Compound  Case  Functional  Remark  Result
otherwise H-covered 4H-SiC(000-1) with bilayer steps  reaction SiHCl3(g) → SiHCl2* + Cl* (dissociative adsorption; SiHCl2 goes to the C atom and Cl to the Si atom) at an atom of a step's edge and a top atom bonded to it (bare Si and bare C), 2.62 nm² cell  HSE06-D3(BJ)//r2SCAN+rVV10  not checked against measurements  ΔE_ads before reaction (negative if bound) -0.65 eV; E_rxn (product vs. separated reactants) -3.70 eV
gas-phase dissociation n-C3F7I → CF3CFCF2I + F  parent molecule: heptafluoro-1-iodopropane  B2GP-PLYP-D3(BJ)//ωB97X-D3(BJ)  not checked against measurements  dissociation energy at 0 K 4.79 eV
bare (110)-oriented surface of rutile-structured SnO2  Cl atom (bonded to Sn of the surface) of the adsorbed product of the step HfCl4 → HfCl3* + Cl*, areal coverage of 0.78 per square nanometer  r2SCAN+rVV10  the product may have lower forms  Cl–Sn bond length to the surface 2.36 Å; height along the surface normal, measured from the adsorbate-free slab's topmost heavy atom 1.0 Å
polar Pca2₁ phase of ZrO2 with 6.25 cat.% Ba and compensating vacancies on 3.12% of O sites  coherently strained (001) film, +2% biaxial, disorder represented by one Zr30Ba2O62 quasirandom cell, single ferroelectric domain, 1-axis long, 3-axis parallel to the fluorite-referenced polarization  r2SCAN+rVV10  -  clamped-ion piezoelectric constant e33 0.53 C/m2; e33^int -2.93 C/m2; unrelaxed-ion elastic constant C33 379 GPa
aminated monoclinic HfO2(001), with 3.8 bridging NH2 and 3.8 bridging OH per nm²  C atom (bonded to H and 2 C; one of 5 alike) of intact adsorbed aniline, coverage 0.95 per nm²  r2SCAN ΔSCF on r2SCAN+rVV10 geometries  not checked against measurements; the surface is metastable, as it has a lower form  core-level C 1s binding-energy shift (relative to C bonded to H and 2 C in gaseous aniline, 1.39 and 1.40 Å from its heavy neighbours) -0.42 eV; initial-state part of the C 1s shift (relative to C bonded to H and 2 C in gaseous aniline, 1.39 and 1.40 Å from its heavy neighbours) 0.60 eV; final-state (screening) part of the C 1s shift (relative to C bonded to H and 2 C in gaseous aniline, 1.39 and 1.40 Å from its heavy neighbours) -1.02 eV
elementary step SiCl2I2* + * → SiClI2* + Cl* on TaSi2(10-12) with Si termination  -  harmonic transition-state theory on r2SCAN+rVV10//rev-vdW-DF2  the same calculation in rev-vdW-DF2 missed its lab check on barriers  log10(kf/s⁻¹) at 200 °C 7.9; log10(kf/s⁻¹) at 300 °C 8.7; log10(kf/s⁻¹) at 400 °C 9.2; log₁₀(k_−1/s⁻¹), reverse step, per site with θ = 1 for each reacting adsorbate, T = 300 °C -3.6; log₁₀ of the surface reaction probability per collision from the gas phase at 300 °C -3.9
amorphous Si3N4 with 4.3 NH2 and 4.3 NH per 100 Å² of surface  reaction Mo(CO)6 → Mo(CO)5* + CO at a full inhibitor layer of benzotriazole (bound by benzotriazole + NH2* → C6H4N3* + NH3; 3.4 per nm²), less one molecule per cell,, slab cell with a surface area of 1.16 nm²  r2SCAN+rVV10  not checked against measurements; its edge-sharing tetrahedra may be unusually reactive; one patch of a glass that a learned potential made; the slab has a lower form  ETS − E(separated reactants) 0.90 eV; energy barrier with respect to the adsorbed state 1.59 eV; ΔETS, inhibited minus uninhibited surface, each at its best site 0.36 eV; reaction energy from the separated reactants to the adsorbed products 0.57 eV; reaction energy from the separated reactants to the separated products 0.28 eV
bare NiSi(010), in the setting Pnma, whose b is the shortest axis  surface Si atom (bonded to 4 Ni and Si, and to O of the adsorbate; 0.1 Å above the adsorbate-free surface's top heavy atom) beside intact adsorbed O2, coverage 0.89 per nm²  PBEsol ΔSCF on r2SCAN+rVV10 geometries  its lab check passed, but had no case like this; the thin slab distorts; the surface is metastable, as it has a lower form; at best metastable, as a reacted form is lower  binding energy of the Si 2p3/2 photoemission line (zero at the Fermi level, calibrated using one measured line) 99.83 eV; Si 2p3/2 CLS relative to the substrate component 0.06 eV
wurtzite GaN containing 8.33 at.% gadolinium relative to total cations  (0001) thin film under -1% biaxial strain, one quasirandom Ga44Gd4N48 supercell  r2SCAN  not checked against measurements  c-axis longitudinal speed of sound under open-circuit conditions 7.43 km s⁻¹
B + Mo system (two neutral atoms in free space)  putative electronic ground state  scalar-relativistic r2SCAN  -  energy of the HOMO with the atoms 0.125 Å apart -4.67 eV; energy of the HOMO with the atoms 0.15 Å apart -4.78 eV; energy of the HOMO with the atoms 0.2 Å apart -4.91 eV; energy of the HOMO with the atoms 0.25 Å apart -4.46 eV; energy of the HOMO with the atoms 0.3 Å apart -4.45 eV; energy of the HOMO with the atoms 0.35 Å apart -4.32 eV
clean, 2×1-reconstructed three-layer Ge film on Si(001)  reaction SiH2Cl2(g) → SiHCl2* + H* (dissociative adsorption) at the two atoms of one dimer (bare Ge and bare Ge), lateral cell area of 2.36 nm²  transition-state theory on rev-vdW-DF2//r2SCAN+rVV10  r2SCAN+rVV10 missed its lab check on barriers  common logarithm of the barrier-crossing frequency per free site, in s⁻¹, from the gas at 1 Torr and 400 °C -1.6; common logarithm of the barrier-crossing frequency per free site, in s⁻¹, from the gas at 1 Torr and 600 °C -0.9; common logarithm of the barrier-crossing frequency per free site, in s⁻¹, from the gas at 1 Torr and 800 °C -0.4; common logarithm of the barrier-crossing frequency per free site, in s⁻¹, from the gas at 1 Torr and 1000 °C -0.1; log10 of the rate constant in s⁻¹ from the adsorbed state at 400 °C 7.0; log10 of the rate constant in s⁻¹ from the adsorbed state at 600 °C 8.1
OSG (SiCOH) with one methyl group per Si atom (modeled as Si22C22O33H66)  reaction Si-CH3 + H2 → Si-H + CH4 of one molecule with one Si-CH3 bond, a single 1.85 Å bond, picked for its low product energy, between the attacked Si (bound to 3 O, 1 C) and the leaving C (bound to 3 H, 1 Si, angles to the bond 110°, 110°, 113°)  r2SCAN+rVV10  the glass is a bond-switching model; other bonds change too  transition-state ΔZPE with respect to the free molecule and the bare glass 0.14 eV